Computed values

Mn substituting for Cu at the coincidence interface of Al-terminated θ-CuAl2(001) with O-terminated α-quartz SiO2(0001), solute at an Cu site, 2.2 Å from the interface plane, 1.08 nm² of interface per solute atom, matching 3:5 surface unit cells, rotated 15°, SiO$_{2}$ at 3.5% and -0.4% strain
functional: r2SCAN meta-GGA
remark: not checked against measurements; an idealized interface, with no sites tried inside the SiO2; the partner has distorted
solute segregation energy, referenced to a substitutional site in bulk CuAl$_{2}$ (negative values favour segregation): 0.03 eV

Cu (Fm$\bar{3}$m), unsupported (100) film with a thickness of 0.72 nm, made, 4 atomic layers thick, top surface covered by an ordered nitrogen overlayer at 7.8 atoms nm⁻²
functional: r2SCAN meta-GGA
remark: this method missed its lab check on elements' work functions; the adsorbed layer is unstable against desorbing as molecules
average work function of the top and bottom surfaces: 4.57 eV

gas-phase reaction TeH(OEt) → TeH(OH) + C2H4
functional: PBE0-D3(BJ)
remark: not checked against measurements
molar enthalpy of reaction, Δ_rH_m, at 298 K: 74.9 kJ mol⁻¹
entropy change of the reaction at 298 K and 1 bar: 152 J/(mol K)

gaseous SnMe3
functional: PBE0-D3(BJ)
total dipole moment: 0.38 D
energy of the highest occupied molecular orbital: -5.30 eV
theoretical E$_{gap}$ (HOMO-LUMO): 2.93 eV
E$_{ZPVE}$: 280.2 kJ mol⁻¹
entropy at 298 K and standard pressure: 373 J/(mol K)
harmonic IR peak position of the most intense band: 776 cm^-1

bare Al(111), Mo atom (in F5Mo; bonded to 5 F, and to Al of the surface) of the adsorbed product of the step MoF6 → MoF5* + F*, coverage 0.91 per nm²
functional: PBEsol ΔSCF on r2SCAN+rVV10 geometries
remark: not checked against measurements; the product may have lower forms; about the mean of a spin-split line; less sure for a transition metal in a compound
Mo 3d5/2 CLS relative to Mo coordinated to 6 F in an isolated MoF$_{6}$ molecule, with the pre-adsorption surface work function added: -9.99 eV

CC(O)O/Ru(0001) adsorption system
functional: rev-vdW-DF2
q$_{Bader}$(ads): -1.01 e
Δφ on adsorption at 1.02 nm² per adsorbate: 0.92 eV
highest-frequency harmonic mode of the adsorbate: 1714 cm^-1

4H-SiC (P6$_{3}$mc), Ni at the C position, polytype 4H, C_k site, neutral charge state, directional average
functional: HSE06 (partly with r2SCAN force constants) + T-matrix and Boltzmann transport
remark: the same calculation in r2SCAN missed its lab check; rough, as it's largely extrapolated to long waves; from a small supercell, whose images affect the defect strongly
κ$_{ph}$ (T = 300 K, n$_{def}$ = 1 × 10²¹ cm⁻³): 36.9 W/(m·K)

a-InGaZnO$_{4}$ model prepared by cooling at 270 K/ps, Ga atom (bonded to 4 O at 1.79 to 1.87 Å), sample 4, generated by quenching, no defect introduced
functional: LAK on r2SCAN geometries
remark: such values missed their lab check; a learned potential made the glass
⁷¹Ga NMR quadrupolar coupling parameter C_Q: -17.3 MHz

A-La$_{2}$O$_{3}$, N-H pair (N$_\text{O}$–H$_\text{i}$), charge 0, at a 6-fold site of O, C3v symmetry, local vibrational mode: the highest of 2, mainly a stretch of N-H
functional: RPBE at r2SCAN's lattice
ν$_{harm}$: 3309 cm^-1

alpha-quartz SiO2 (P3221), interstitial Na, charge 0, spin 1/2, about C1 symmetry
functional: r2SCAN on HSE06 geometries
remark: this charge is never the stable one
total spin population on the Na atoms: 0.00 electrons
total spin population on the O atoms: 0.41 electrons
total spin population on the Si atoms: 0.58 electrons

θ-Al$_{2}$O$_{3}$ (C2/m), aluminum–oxygen divacancy (V$_\text{Al}$–V$_\text{O}$), charge +1, spin 1, on the Al site with 4 O at a mean 1.77 Å and the O site with 3 Al at a mean 1.83 Å, about C1 symmetry, nucleus: Al with 4 O at 1.75 to 1.79 Å, 3.41 Å from the atom with the most spin
functional: r2SCAN on HSE06 geometries
remark: the isotropic part lacks core polarization
isotropic hyperfine parameter a for ²⁷Al: -8.08 MHz
²⁷Al anisotropic hyperfine constant b (A∥ = a + 2b): -0.31 MHz

V + Ge system (two neutral atoms in free space), unrestricted formalism, lowest electronic state obtained
functional: scalar-relativistic CCSD(T)
remark: unlike r2SCAN's
twice the total spin projection (2S_z) at 1 Å: 3